At the r2SCAN level, tetragonal intermetallic MgEr₂ (I4/mmm) (remark: doubtful) shows an E_form of -0.29 eV/atom.